Computed values

revPBE predicts that Nb2O5 [I4/mmm] (remark: doubtful: it includes the strain energy of another functional's geometry) has a formation energy per atom of -2.4 eV per atom. Measurements on Nb2O5 (phase not stated) find a formation enthalpy of -1901 kJ/mol, or -2.815 eV/atom (298 K). SevenNet-0 (machine-learned potential) gives NaLiTa2O6 [Cmmm, orthorhombic] a formation energy per atom of -2.7 eV per atom. MACE-MPA-0 (machine-learned potential) gives Y2Ga3N5 [R-3m] a formation energy per atom of -0.6 eV per atom. DFT-PBE predicts that Nd3Ni13B2 [P6/mmm, hexagonal] has a formation energy per atom of -0.4 eV per atom.